Relaxed structures from a DFT study of an As dangling bond (backed by two Ga) near the interface of Al2O3 on As-terminated GaAs(001)

They can include metastable forms and reference structures, such as a clean host or a free molecule. Learned potentials proposed many of the starting structures, and made any amorphous part.

A reaction's end (Al56As56Ga48H6O78), relaxed in r2SCAN:
244
Lattice="11.3358 0 0 0 11.3358 0 -0.0883 -0.3394 31.3893" pbc="T T T"
As 9.625 3.47 0.053
As 3.635 3.53 0.271
As 1.121 6.534 0.273
As 7.538 7.308 0.315
As 0.871 0.404 0.383
H 0.054 5.478 0.509
As 10.323 10.024 0.558
As 4.853 10.154 0.741
As 6.563 0.59 0.923
Ga 8.575 5.282 1.406
Ga 11.16 2.521 1.632
Ga 2.702 5.274 1.697
Ga 5.377 2.679 1.761
Ga 0.035 8.07 1.818
Ga 5.894 8.179 1.88
Ga 2.753 11.021 1.891
Ga 8.574 10.941 2.084
As 7.07 3.974 3.011
As 4.233 6.741 3.053
As 9.838 6.68 3.128
As 1.314 3.852 3.16
As 4.121 1.167 3.289
As 9.934 1.163 3.301
As 1.438 9.486 3.256
As 7.141 9.538 3.455
Ga 5.645 5.33 4.503
Ga 8.408 2.573 4.585
Ga 11.268 5.295 4.567
Ga 2.865 8.072 4.624
Ga -0.001 10.973 4.64
Ga 2.708 2.545 4.689
Ga 8.544 8.044 4.723
Ga 5.602 11.037 4.669
As 7.047 1.118 6.033
As 9.85 3.926 6.037
As 4.222 3.952 6.003
As 1.391 6.683 6.007
As 4.21 9.561 6.043
As 1.369 1.057 6.086
As 7.023 6.684 6.051
As 9.933 9.548 6.061
Ga 5.616 2.523 7.435
Ga 0.012 8.124 7.447
Ga 8.475 10.99 7.434
Ga 11.261 2.48 7.456
Ga 2.804 5.318 7.464
Ga 8.446 5.305 7.483
Ga 5.638 8.154 7.454
Ga 2.801 10.975 7.484
As 4.228 1.088 8.86
As 9.869 1.061 8.884
As 1.37 3.888 8.863
As 7.031 3.892 8.888
As 9.891 6.738 8.854
As 4.213 6.75 8.877
As 1.391 9.539 8.882
As 7.06 9.573 8.86
Ga 2.795 2.481 10.29
Ga 8.449 2.48 10.303
Ga 5.632 5.335 10.288
Ga 11.282 5.307 10.277
Ga 2.801 8.148 10.318
Ga 8.476 8.144 10.28
Ga 11.289 10.944 10.28
Ga 5.659 11.02 10.277
As 1.378 1.026 11.668
As 7.073 1.066 11.743
As 4.214 3.932 11.696
As 9.829 3.938 11.706
As 1.37 6.699 11.705
As 7.076 6.717 11.713
As 9.86 9.549 11.721
As 4.232 9.607 11.675
Ga 11.239 2.441 13.004
Ga 5.673 8.199 13.045
Ga 5.673 2.561 13.102
Ga 11.247 8.074 13.105
Ga 2.826 11.001 13.128
Ga 2.781 5.301 13.154
Ga 8.436 5.316 13.242
Ga 8.483 10.973 13.192
As 1.343 3.756 14.433
As 1.366 9.494 14.443
As 9.934 1.084 14.533
As 4.257 1.171 14.48
As 4.264 6.821 14.475
As 7.039 9.509 14.571
As 7.013 3.886 14.69
As 9.896 6.717 14.664
Ga 11.199 5.011 15.907
Ga 2.8 8.171 15.906
Ga 0.111 10.982 15.889
Ga 5.641 11.052 15.862
Ga 2.798 2.489 15.983
Ga 5.473 5.351 16.006
Ga 8.496 2.392 16.087
Ga 8.539 8.237 16.109
As 1.889 6.061 16.998
As 9.597 10.14 17.141
As 3.684 10.178 17.153
As 1.851 0.608 17.389
As 3.682 4.362 17.419
As 7.015 0.886 17.523
As 10.075 3.583 17.508
As 7.051 6.745 17.494
H 5.81 1.844 17.691
H 6.895 3.541 17.995
H 6.449 4.094 18.228
H 1.425 6.312 18.418
Al 8.676 5.23 18.605
Al 10.048 9.845 19.412
Al 4.246 10.268 19.501
O 9.745 6.122 19.689
Al 6.404 7.413 19.724
O 10.911 8.335 19.962
O 5.073 8.742 20.025
O 5.307 0.293 20.102
O 8.426 10.142 20.127
O 8.187 4.372 20.197
O 2.244 7.499 20.232
O 2.58 10.32 20.178
Al 7.272 0.129 20.273
O 2.728 1.994 20.268
Al 1.481 0.577 20.412
O 5.476 3.252 20.441
O 5.138 6.262 20.447
Al 1.2 9.08 20.395
O 0.068 10.66 20.412
O 8.25 1.616 20.547
Al 4.442 1.798 20.585
O 0.26 1.968 20.605
O 0.36 4.638 20.622
Al 3.95 7.556 20.707
Al 7.247 3.083 20.828
O 2.848 4.691 20.809
Al 1.552 5.919 20.783
O 7.755 7.755 20.795
Al 1.536 3.274 20.94
Al 9.892 4.768 20.929
Al 9.604 7.429 20.92
Al 4.597 4.708 21.143
Al 9.983 1.667 21.28
Al 7.884 9.248 21.864
O 9.701 3.272 22.072
O 7.211 10.929 22.115
O 9.754 6.067 22.176
O 9.618 8.909 22.156
O 1.075 9.063 22.172
O 1.772 0.622 22.285
O 4.397 1.702 22.356
O 3.774 7.718 22.442
Al 10.943 10.134 22.387
O 10.143 0.412 22.495
O 1.334 6.375 22.506
O 7.014 2.907 22.604
O 1.487 3.448 22.887
O 4.856 4.545 22.858
Al 3.403 0.39 23.025
Al 2.08 7.918 23.02
O 4.146 10.244 22.958
O 6.691 8.531 23.169
Al 4.949 8.811 23.268
Al 8.578 3.066 23.425
Al 5.453 2.602 23.455
Al 1.347 1.804 23.573
Al 7.518 0.229 23.749
Al 1.318 5.064 23.699
Al 9.544 5.942 23.898
O 8.641 1.553 24.241
O 11.218 10.346 24.191
O 6.018 0.94 24.37
O 8.502 4.517 24.373
Al 10.052 0.416 24.538
O 2.742 1.132 24.502
O 8.756 7.395 24.461
O -0.032 1.812 24.612
Al 4.609 5.064 24.592
O 11.108 5.374 24.647
O 2.764 5.61 24.591
O 8.663 10.418 24.56
O 2.067 8.488 24.677
Al 6.748 7.668 24.821
O 4.934 8.238 24.939
O 4.95 3.324 24.952
O 6.294 5.936 25.027
Al 9.121 8.893 25.343
Al 0.786 9.527 25.402
Al 7.51 4.897 25.843
Al 3.495 9.002 25.809
Al 5.619 0.366 26.004
O 4.256 10.596 25.955
Al 2.861 0.549 26.191
O 7.574 8.525 26.267
O 10.733 8.754 26.29
Al -0.013 1.993 26.393
Al 2.736 6.034 26.381
O 1.915 10.353 26.405
O 10.309 0.52 26.506
O 4.156 5.045 26.49
Al 10.83 5.123 26.477
O 9.002 5.629 26.614
Al 4.735 3.39 26.729
O 4.466 1.518 26.841
O 1.713 1.878 26.823
O 6.997 0.06 26.936
O 10.621 3.474 26.965
O 6.563 3.834 26.962
O 1.14 5.617 26.967
O 3.173 7.684 26.97
Al 7.713 8.404 27.993
Al 11.12 8.688 28.109
Al 10.334 0.321 28.278
O 3.764 3.157 28.425
Al 8.842 5.662 28.395
O 7.424 6.738 28.492
Al 1.73 2.365 28.57
O 9.409 8.604 28.619
Al 6.948 0.139 28.652
O 11.207 1.778 28.731
Al 6.821 3.573 28.737
O 10.555 5.517 28.686
O 1.046 7.625 28.684
O 0.197 10.344 28.667
Al 4.449 1.4 28.75
Al 2.966 7.712 28.764
O 8.491 4.024 28.879
Al 1.051 5.744 28.909
O 5.145 -0.237 28.997
O 6.243 1.933 28.994
O 8.808 0.016 29.118
O 2.665 0.893 29.07
Al 10.547 3.543 29.079
O 2.916 5.901 29.077
O 1.071 3.9 29.151
O 7.111 9.536 29.229
O 4.848 7.793 29.292
O 5.669 4.86 29.396
O 2.948 9.433 29.377
Al 3.91 4.493 29.635
Al 1.754 10.747 29.558
Al 6.11 6.571 29.743
Al 4.764 9.549 29.741
Al 8.804 9.729 29.961
H 6.853 0.416 30.856

A reaction's end (Al56As56Ga48H6O78), relaxed in r2SCAN:
244
Lattice="11.3358 0 0 0 11.3358 0 -0.0883 -0.3394 31.3893" pbc="T T T"
As 9.638 3.466 0.051
As 3.639 3.532 0.279
As 1.128 6.532 0.28
As 7.547 7.305 0.324
As 0.878 0.401 0.388
H 0.06 5.475 0.511
As 10.331 10.022 0.568
As 4.858 10.151 0.741
As 6.565 0.586 0.931
Ga 8.581 5.274 1.399
Ga 11.165 2.514 1.629
Ga 2.704 5.271 1.7
Ga 5.377 2.675 1.761
Ga 0.036 8.064 1.819
Ga 5.895 8.174 1.877
Ga 2.756 11.015 1.892
Ga 8.575 10.936 2.085
As 7.07 3.97 3.007
As 4.232 6.739 3.051
As 9.835 6.676 3.126
As 1.313 3.848 3.158
As 4.121 1.163 3.29
As 9.933 1.16 3.297
As 1.435 9.483 3.256
As 7.138 9.533 3.453
Ga 5.64 5.324 4.494
Ga 8.403 2.567 4.574
Ga 11.263 5.289 4.558
Ga 2.859 8.066 4.615
Ga -0.009 10.968 4.633
Ga 2.702 2.539 4.683
Ga 8.538 8.037 4.716
Ga 5.598 11.03 4.66
As 7.044 1.111 6.022
As 4.213 3.95 5.995
As 9.842 3.922 6.025
As 1.383 6.679 5.997
As 7.011 6.679 6.042
As 4.201 9.556 6.031
As 1.359 1.054 6.077
As 9.921 9.546 6.053
Ga 5.608 2.514 7.413
Ga 11.249 2.478 7.44
Ga 0.001 8.12 7.427
Ga 5.62 8.146 7.437
Ga 8.463 10.985 7.429
Ga 2.791 5.314 7.453
Ga 8.434 5.296 7.463
Ga 2.79 10.97 7.463
As 4.217 1.081 8.835
As 9.875 6.734 8.828
As 7.032 9.568 8.847
As 9.859 1.063 8.874
As 1.353 3.885 8.852
As 7.016 3.884 8.866
As 4.195 6.75 8.869
As 1.377 9.537 8.861
Ga 8.448 8.129 10.244
Ga 2.792 2.476 10.258
Ga 8.429 2.476 10.283
Ga 5.614 5.32 10.259
Ga 11.259 5.309 10.254
Ga 2.775 8.149 10.302
Ga 11.285 10.946 10.258
Ga 5.626 11.01 10.263
As 1.396 1.018 11.645
As 7.043 1.062 11.716
As 4.198 3.924 11.672
As 9.8 3.947 11.686
As 1.344 6.7 11.686
As 7.059 6.693 11.684
As 9.829 9.546 11.665
As 4.191 9.607 11.676
Ga 11.262 2.463 12.928
Ga 5.628 8.155 12.993
Ga 5.652 2.554 13.081
Ga 2.764 5.299 13.119
Ga 11.198 8.082 13.053
Ga 8.454 10.954 13.134
Ga 8.394 5.302 13.244
Ga 2.81 11.009 13.166
As 9.904 1.123 14.409
As 1.314 3.777 14.392
As 4.241 6.798 14.448
As 1.261 9.505 14.422
As 4.279 1.188 14.517
As 6.979 9.495 14.499
As 9.854 6.744 14.639
As 6.971 3.859 14.699
Ga 2.755 8.184 15.815
Ga 0.035 11.103 15.812
Ga 11.164 5.036 15.867
Ga 5.707 11.054 15.898
Ga 8.537 2.386 16.032
Ga 2.746 2.514 15.955
Ga 5.408 5.314 16.022
Ga 8.371 8.168 16.045
As 1.82 6.125 16.934
As 3.64 10.152 17.033
As 9.451 10.165 17.123
As 1.81 0.608 17.327
As 7.573 0.491 17.429
As 3.558 4.409 17.415
As 10.106 3.567 17.456
As 7.012 6.634 17.514
H 5.519 2.03 17.683
H 5.432 2.74 17.905
H 1.362 6.434 18.337
Al 8.674 5.14 18.624
Al 4.079 10.211 19.384
Al 10.002 9.93 19.469
O 9.706 6.09 19.692
Al 6.335 7.434 19.711
O 4.914 0.265 19.879
O 10.829 8.374 19.871
O 4.969 8.72 19.925
O 8.393 10.137 20.147
O 2.438 10.261 20.095
O 8.209 4.243 20.163
O 2.169 7.482 20.23
O 2.745 2.035 20.272
Al 7.523 0.283 20.445
O 5.432 3.379 20.391
Al 1.114 9.063 20.386
Al 1.528 0.582 20.47
H 6.455 1.48 20.492
O 8.661 1.63 20.545
Al 4.488 1.82 20.514
O 5.111 6.298 20.465
O 0.008 10.696 20.456
O 0.361 4.636 20.627
O 0.361 1.988 20.661
Al 3.887 7.557 20.686
Al 7.236 2.908 20.75
Al 1.529 5.917 20.836
O 7.709 7.773 20.763
O 2.852 4.739 20.856
Al 9.549 7.427 20.884
Al 1.6 3.296 20.955
Al 9.886 4.744 20.957
Al 4.61 4.74 21.163
Al 10.162 1.719 21.416
Al 7.861 9.251 21.866
O 9.597 8.907 22.132
O 9.821 3.329 22.183
O 9.725 6.088 22.162
O 1.027 9.036 22.164
O 7.303 10.967 22.171
O 1.852 0.603 22.311
O 4.465 1.732 22.319
O 3.744 7.738 22.426
Al 10.925 10.114 22.432
O 1.314 6.378 22.548
O 10.251 0.432 22.607
O 7.07 2.888 22.568
O 1.535 3.448 22.916
O 4.895 4.564 22.88
Al 3.507 0.424 23.017
Al 2.062 7.927 23.031
O 4.185 10.247 22.979
O 6.693 8.528 23.16
Al 4.946 8.794 23.264
Al 5.491 2.663 23.413
Al 8.598 3.087 23.428
Al 1.422 1.797 23.594
Al 1.336 5.055 23.726
Al 7.557 0.267 23.811
Al 9.552 5.95 23.892
O 11.195 10.265 24.239
O 8.69 1.585 24.278
O 6.038 0.949 24.386
O 8.498 4.538 24.379
O 2.83 1.149 24.51
O 8.782 7.413 24.468
Al 10.099 0.422 24.566
Al 4.637 5.074 24.611
O 2.787 5.612 24.605
O 8.683 10.438 24.603
O 0.053 1.782 24.651
O 11.114 5.373 24.654
O 2.086 8.487 24.688
Al 6.773 7.682 24.827
O 4.947 8.23 24.937
O 5.011 3.336 24.953
O 6.312 5.956 25.056
Al 9.16 8.907 25.356
Al 0.808 9.503 25.443
Al 3.522 9.003 25.814
Al 7.526 4.906 25.856
Al 5.646 0.371 26.012
O 4.29 10.589 25.988
Al 2.898 0.55 26.193
O 7.601 8.531 26.277
O 10.758 8.731 26.336
Al 0.032 1.987 26.424
Al 2.755 6.033 26.39
O 1.941 10.361 26.411
O 10.342 0.521 26.53
O 4.17 5.035 26.506
Al 10.845 5.123 26.475
O 9.025 5.628 26.629
Al 4.768 3.385 26.726
O 1.759 1.876 26.845
O 7.025 0.071 26.947
O 4.498 1.523 26.855
O 10.655 3.474 26.983
O 6.585 3.841 26.981
O 1.154 5.622 26.975
O 3.191 7.685 26.977
Al 7.734 8.402 28.002
Al 11.137 8.679 28.142
Al 10.36 0.321 28.297
O 3.778 3.151 28.442
Al 8.866 5.661 28.407
O 7.446 6.736 28.504
Al 1.78 2.373 28.586
O 9.426 8.598 28.648
Al 6.972 0.145 28.661
O 11.242 1.776 28.742
Al 6.843 3.575 28.749
O 10.577 5.516 28.71
O 1.07 7.623 28.708
O 0.219 10.339 28.688
Al 4.476 1.4 28.76
Al 2.987 7.712 28.771
O 8.512 4.024 28.892
Al 1.071 5.743 28.914
O 5.172 -0.234 29.008
O 6.266 1.936 29.013
O 8.83 0.017 29.135
O 2.696 0.892 29.098
Al 10.579 3.543 29.074
O 2.937 5.902 29.089
O 1.099 3.902 29.162
O 7.128 9.535 29.24
O 4.869 7.792 29.296
O 5.686 4.859 29.412
O 2.972 9.433 29.383
Al 3.929 4.493 29.642
Al 1.779 10.748 29.565
Al 6.128 6.569 29.747
Al 4.79 9.549 29.74
Al 8.817 9.73 29.973
H 6.857 0.418 30.866

A reaction's end (Al56As56Ga48H6O78), relaxed in r2SCAN:
244
Lattice="11.3358 0 0 0 11.3358 0 -0.0883 -0.3394 31.3893" pbc="T T T"
As 9.628 3.469 0.05
As 3.634 3.522 0.274
As 1.121 6.529 0.269
As 7.544 7.314 0.309
As 0.875 0.408 0.378
H 0.057 5.475 0.522
As 10.331 10.028 0.557
As 4.861 10.159 0.739
As 6.571 0.593 0.916
Ga 8.585 5.289 1.399
Ga 11.17 2.529 1.627
Ga 2.711 5.279 1.692
Ga 5.387 2.683 1.754
Ga 0.044 8.076 1.81
Ga 5.905 8.188 1.879
Ga 2.762 11.03 1.884
Ga 8.583 10.949 2.081
As 7.079 3.983 2.999
As 4.243 6.75 3.045
As 9.848 6.689 3.118
As 1.323 3.862 3.155
As 1.449 9.494 3.246
As 4.131 1.176 3.282
As 9.945 1.171 3.294
As 7.152 9.548 3.452
Ga 5.659 5.341 4.494
Ga 8.42 2.587 4.573
Ga 11.279 5.309 4.559
Ga 2.878 8.086 4.614
Ga 0.014 10.982 4.63
Ga 2.721 2.558 4.681
Ga 8.56 8.054 4.715
Ga 5.613 11.052 4.661
As 7.06 1.135 6.02
As 9.861 3.942 6.026
As 4.235 3.968 5.992
As 1.402 6.701 5.994
As 7.036 6.696 6.04
As 4.222 9.577 6.032
As 1.381 1.071 6.075
As 9.953 9.556 6.05
Ga 5.633 2.544 7.425
Ga 11.275 2.499 7.441
Ga 2.818 5.34 7.447
Ga 0.033 8.139 7.445
Ga 5.654 8.173 7.437
Ga 8.494 11.005 7.409
Ga 8.462 5.322 7.474
Ga 2.816 10.995 7.474
As 4.246 1.108 8.846
As 1.385 3.912 8.842
As 9.908 6.751 8.848
As 7.081 9.594 8.835
As 9.881 1.077 8.86
As 7.043 3.917 8.881
As 4.224 6.777 8.858
As 1.41 9.562 8.878
Ga 2.817 2.517 10.265
Ga 8.46 2.487 10.279
Ga 11.3 5.318 10.273
Ga 5.643 5.375 10.272
Ga 2.831 8.178 10.314
Ga 8.494 8.171 10.261
Ga 5.686 11.04 10.253
Ga 11.302 10.974 10.265
As 1.408 1.058 11.635
As 7.082 1.086 11.732
As 9.847 3.922 11.685
As 4.234 3.965 11.675
As 1.389 6.728 11.685
As 7.086 6.76 11.695
As 4.286 9.629 11.667
As 9.87 9.58 11.702
Ga 11.273 2.442 13
Ga 5.687 2.593 13.085
Ga 2.811 5.345 13.132
Ga 11.272 8.115 13.081
Ga 5.722 8.243 13.084
Ga 2.875 11.047 13.078
Ga 8.437 5.319 13.173
Ga 8.485 10.988 13.181
As 1.335 3.825 14.397
As 1.404 9.578 14.363
As 9.938 1.085 14.525
As 4.241 1.249 14.471
As 4.291 6.857 14.472
As 9.853 6.74 14.564
As 7.048 9.603 14.65
As 7.026 3.92 14.665
Ga 11.194 5.118 15.844
Ga 5.642 -0.121 15.908
Ga 2.808 8.26 15.85
Ga 0.098 10.999 15.863
Ga 8.582 2.483 16.022
Ga 2.741 2.562 15.962
Ga 5.464 5.358 16.015
Ga 8.553 8.227 16.094
As 1.853 6.195 16.936
As 3.695 10.243 17.143
As 10.479 9.225 17.155
As 1.819 0.643 17.364
As 3.607 4.465 17.4
As 7.211 0.972 17.485
As 10.154 3.639 17.457
As 7.056 6.699 17.5
H 6.34 2.188 17.797
H 1.376 6.463 18.345
H 4.679 1.791 18.357
H 3.95 1.968 18.434
Al 8.706 5.215 18.583
Al 10.071 9.806 19.397
Al 4.255 10.244 19.499
O 9.714 6.114 19.712
Al 6.397 7.384 19.728
O 5.062 8.709 20.015
O 8.455 10.137 20.044
O 5.364 0.248 20.101
O 8.193 4.308 20.133
O 10.908 8.302 20.09
O 2.239 7.482 20.243
O 2.592 10.315 20.185
Al 7.295 0.082 20.312
O 2.707 1.983 20.305
Al 1.471 0.565 20.43
O 5.476 3.241 20.419
Al 1.204 9.067 20.412
O 0.075 10.641 20.404
Al 4.447 1.771 20.528
O 5.136 6.24 20.465
O 8.242 1.581 20.569
O 0.244 1.955 20.614
O 0.341 4.628 20.628
Al 3.944 7.53 20.718
Al 7.239 3.054 20.814
O 2.829 4.683 20.819
Al 1.531 5.912 20.795
O 7.734 7.75 20.816
Al 9.873 4.747 20.93
Al 1.518 3.263 20.954
Al 9.587 7.409 20.959
Al 4.583 4.68 21.135
Al 9.974 1.644 21.293
Al 7.859 9.184 21.935
O 9.682 3.254 22.073
O 7.234 10.874 22.12
O 9.716 6.032 22.195
O 9.587 8.889 22.207
O 1.088 9.069 22.193
O 1.762 0.603 22.297
O 4.41 1.669 22.317
Al 10.931 10.103 22.399
O 10.141 0.385 22.502
O 1.309 6.364 22.519
O 3.763 7.694 22.455
O 7.003 2.895 22.592
O 1.47 3.434 22.897
O 4.836 4.505 22.854
Al 3.405 0.376 23.012
Al 2.068 7.901 23.034
O 4.143 10.225 22.968
O 6.667 8.497 23.203
Al 4.924 8.785 23.294
Al 5.434 2.593 23.431
Al 8.559 3.046 23.423
Al 1.345 1.786 23.581
Al 1.3 5.05 23.709
Al 7.514 0.205 23.756
Al 9.525 5.915 23.92
O 8.634 1.531 24.235
O 11.202 10.319 24.205
O 6.009 0.914 24.359
O 8.484 4.488 24.382
Al 10.046 0.394 24.545
O 2.754 1.124 24.497
O 8.738 7.371 24.478
O -0.036 1.786 24.619
Al 4.593 5.036 24.59
O 2.755 5.593 24.589
O 8.649 10.397 24.575
O 11.093 5.355 24.661
O 2.053 8.459 24.694
O 4.949 3.298 24.947
Al 6.724 7.643 24.852
O 6.277 5.91 25.032
O 4.913 8.214 24.963
Al 9.109 8.871 25.353
Al 0.774 9.503 25.413
Al 7.493 4.87 25.848
Al 3.476 8.991 25.828
Al 5.614 0.352 25.999
O 4.252 10.58 25.959
Al 2.859 0.535 26.186
O 7.561 8.508 26.281
O 10.722 8.732 26.303
Al -0.02 1.972 26.401
Al 2.73 6.02 26.382
O 1.914 10.334 26.403
O 10.301 0.5 26.511
O 4.143 5.02 26.487
Al 10.82 5.109 26.496
O 8.984 5.605 26.616
Al 4.726 3.367 26.726
O 4.461 1.502 26.84
O 1.709 1.86 26.82
O 6.992 0.052 26.933
O 10.612 3.453 26.972
O 6.549 3.811 26.968
O 1.137 5.599 26.969
O 3.164 7.666 26.982
Al 7.704 8.386 28.006
Al 11.11 8.666 28.122
Al 10.328 0.299 28.282
O 3.754 3.138 28.426
Al 8.83 5.643 28.395
O 7.414 6.719 28.497
Al 1.731 2.351 28.568
O 9.4 8.585 28.633
Al 6.941 0.123 28.651
Al 4.443 1.381 28.749
O 11.205 1.756 28.728
Al 6.811 3.555 28.742
O 10.549 5.503 28.665
O 1.039 7.607 28.692
O 0.193 10.325 28.669
Al 2.96 7.693 28.774
O 8.481 4.007 28.882
Al 1.046 5.726 28.909
O 5.139 -0.255 28.991
O 6.234 1.915 28.998
O 8.801 -0.003 29.121
O 2.662 0.876 29.069
Al 10.543 3.52 29.072
O 1.064 3.883 29.149
O 2.911 5.883 29.082
O 7.1 9.522 29.235
O 4.841 7.775 29.301
O 5.662 4.844 29.403
O 2.944 9.416 29.383
Al 3.904 4.475 29.636
Al 1.75 10.732 29.559
Al 4.762 9.534 29.742
Al 6.103 6.554 29.751
Al 8.793 9.712 29.974
H 6.859 0.418 30.848

A reaction's end (Al56As56Ga48H6O78), relaxed in r2SCAN:
244
Lattice="11.3358 0 0 0 11.3358 0 -0.0883 -0.3394 31.3893" pbc="T T T"
As 9.629 3.474 0.052
As 3.636 3.529 0.275
As 1.124 6.535 0.27
As 7.545 7.319 0.309
As 0.874 0.409 0.379
H 0.059 5.48 0.519
As 10.329 10.029 0.559
As 4.86 10.162 0.739
As 6.57 0.597 0.918
Ga 8.584 5.294 1.402
Ga 11.169 2.532 1.629
Ga 2.711 5.282 1.695
Ga 5.386 2.687 1.757
Ga 0.044 8.079 1.813
Ga 5.903 8.191 1.879
Ga 2.76 11.031 1.887
Ga 8.582 10.952 2.082
As 7.079 3.987 3.003
As 4.242 6.754 3.048
As 9.847 6.693 3.123
As 1.322 3.865 3.157
As 4.13 1.178 3.285
As 9.943 1.175 3.296
As 1.447 9.497 3.251
As 7.15 9.552 3.453
Ga 5.656 5.345 4.497
Ga 8.419 2.59 4.577
Ga 11.278 5.311 4.563
Ga 2.876 8.088 4.618
Ga 0.01 10.987 4.635
Ga 2.719 2.56 4.685
Ga 8.555 8.059 4.719
Ga 5.612 11.054 4.665
As 7.058 1.138 6.025
As 9.86 3.944 6.03
As 4.232 3.971 5.996
As 1.401 6.702 6
As 7.032 6.7 6.045
As 4.22 9.579 6.037
As 1.378 1.074 6.079
As 9.943 9.565 6.055
Ga 5.63 2.547 7.428
Ga 11.273 2.5 7.448
Ga 0.026 8.145 7.44
Ga 5.65 8.175 7.446
Ga 8.486 11.012 7.425
Ga 2.817 5.341 7.456
Ga 8.459 5.324 7.477
Ga 2.813 10.996 7.477
As 4.244 1.109 8.849
As 9.904 6.759 8.845
As 7.072 9.597 8.85
As 9.878 1.085 8.875
As 1.383 3.91 8.852
As 7.04 3.919 8.884
As 4.223 6.778 8.869
As 1.401 9.564 8.875
Ga 2.817 2.51 10.274
Ga 8.456 2.501 10.294
Ga 11.296 5.329 10.267
Ga 5.646 5.373 10.281
Ga 2.814 8.178 10.311
Ga 8.492 8.172 10.267
Ga 5.672 11.042 10.269
Ga 11.3 10.973 10.272
As 1.402 1.056 11.647
As 7.083 1.086 11.738
As 4.232 3.964 11.681
As 9.838 3.962 11.69
As 1.383 6.727 11.692
As 7.085 6.765 11.705
As 4.245 9.636 11.673
As 9.869 9.579 11.712
Ga 11.262 2.467 12.976
Ga 5.688 2.591 13.089
Ga 2.808 5.342 13.138
Ga 11.263 8.107 13.09
Ga 5.693 8.249 13.059
Ga 2.841 11.038 13.121
Ga 8.44 5.35 13.214
Ga 8.489 10.992 13.193
As 1.343 3.81 14.397
As 1.389 9.519 14.426
As 9.974 1.097 14.498
As 4.252 1.229 14.476
As 4.301 6.843 14.472
As 9.888 6.758 14.634
As 7.029 9.573 14.612
As 7.04 3.909 14.667
Ga 5.675 -0.139 15.904
Ga 11.217 5.082 15.869
Ga 2.85 8.227 15.883
Ga 0.111 10.982 15.877
Ga 2.759 2.541 15.957
Ga 8.589 2.451 16.026
Ga 5.484 5.336 16.007
Ga 8.527 8.238 16.11
As 1.892 6.144 16.956
As 9.603 10.132 17.142
As 3.712 10.236 17.146
As 1.829 0.631 17.37
As 3.645 4.427 17.4
As 7.152 1.042 17.503
As 10.157 3.612 17.467
As 7.058 6.684 17.502
H 6.191 2.251 17.658
H 4.663 1.826 18.39
H 1.413 6.388 18.37
H 3.913 1.875 18.485
Al 8.71 5.195 18.58
Al 10.037 9.827 19.417
Al 4.25 10.235 19.505
O 9.737 6.095 19.696
Al 6.398 7.37 19.726
O 10.9 8.314 19.964
O 5.062 8.701 20.014
O 5.347 0.236 20.123
O 8.197 4.306 20.139
O 8.408 10.112 20.128
O 2.233 7.471 20.237
O 2.576 10.301 20.178
Al 7.266 0.095 20.34
O 2.698 1.969 20.32
Al 1.464 0.554 20.444
O 5.479 3.234 20.424
Al 1.192 9.057 20.398
O 0.06 10.636 20.424
Al 4.442 1.768 20.531
O 5.133 6.231 20.458
O 8.245 1.577 20.584
O 0.241 1.945 20.626
O 0.349 4.615 20.631
Al 3.942 7.522 20.709
Al 7.242 3.053 20.818
O 2.837 4.666 20.816
Al 1.543 5.893 20.794
O 7.746 7.722 20.8
Al 9.881 4.739 20.929
Al 9.597 7.403 20.922
Al 1.519 3.251 20.962
Al 4.588 4.673 21.138
Al 9.971 1.641 21.305
Al 7.876 9.204 21.881
O 9.686 3.254 22.08
O 7.216 10.887 22.147
O 9.734 6.037 22.178
O 9.611 8.879 22.161
O 1.068 9.036 22.175
O 1.76 0.586 22.309
O 4.409 1.672 22.323
O 3.766 7.693 22.445
Al 10.937 10.104 22.398
O 10.137 0.381 22.513
O 1.322 6.352 22.515
O 7.005 2.898 22.598
O 1.476 3.425 22.901
O 4.841 4.509 22.856
Al 3.411 0.375 23.019
Al 2.074 7.894 23.027
O 4.141 10.22 22.962
O 6.681 8.494 23.173
Al 4.939 8.786 23.273
Al 5.437 2.591 23.437
Al 8.56 3.047 23.43
Al 1.349 1.779 23.588
Al 1.309 5.043 23.71
Al 7.514 0.206 23.773
Al 9.536 5.919 23.903
O 8.636 1.533 24.246
O 11.206 10.311 24.201
O 6.008 0.92 24.37
O 8.492 4.496 24.377
Al 10.048 0.392 24.547
O 2.76 1.123 24.502
O 8.752 7.375 24.465
O -0.032 1.782 24.623
Al 4.601 5.04 24.591
O 2.76 5.592 24.591
O 8.658 10.396 24.579
O 11.099 5.356 24.654
O 2.062 8.463 24.683
Al 6.739 7.646 24.828
O 4.949 3.302 24.949
O 4.927 8.219 24.945
O 6.285 5.914 25.026
Al 9.119 8.869 25.352
Al 0.782 9.5 25.411
Al 7.501 4.878 25.845
Al 3.49 8.987 25.814
Al 5.613 0.352 26.006
O 4.254 10.578 25.963
Al 2.86 0.533 26.19
O 7.569 8.503 26.272
O 10.73 8.728 26.302
Al -0.019 1.971 26.404
Al 2.735 6.019 26.383
O 1.912 10.338 26.402
O 10.302 0.499 26.514
O 4.152 5.025 26.489
Al 10.823 5.11 26.487
O 8.992 5.612 26.615
Al 4.731 3.371 26.726
O 4.462 1.503 26.844
O 1.711 1.861 26.823
O 6.995 0.049 26.935
O 10.616 3.457 26.968
O 6.557 3.817 26.965
O 1.139 5.601 26.966
O 3.171 7.669 26.974
Al 7.707 8.388 27.998
Al 11.114 8.67 28.12
Al 10.329 0.301 28.285
O 3.758 3.142 28.427
Al 8.836 5.647 28.394
O 7.418 6.722 28.495
Al 1.733 2.353 28.569
O 9.403 8.588 28.628
Al 6.945 0.125 28.652
O 11.205 1.761 28.727
Al 6.817 3.56 28.739
O 10.553 5.506 28.672
O 1.044 7.61 28.688
O 0.196 10.327 28.671
Al 4.447 1.386 28.752
Al 2.964 7.698 28.768
O 8.487 4.01 28.879
Al 1.049 5.729 28.907
O 5.143 -0.25 28.995
O 6.239 1.919 28.996
O 8.802 -0.003 29.124
O 2.664 0.879 29.072
Al 10.544 3.526 29.073
O 1.067 3.886 29.149
O 2.914 5.886 29.076
O 7.101 9.521 29.23
O 4.843 7.778 29.298
O 5.667 4.848 29.401
O 2.947 9.419 29.38
Al 3.908 4.48 29.635
Al 1.753 10.735 29.561
Al 6.107 6.558 29.749
Al 4.765 9.537 29.741
Al 8.793 9.709 29.972
H 6.859 0.421 30.85
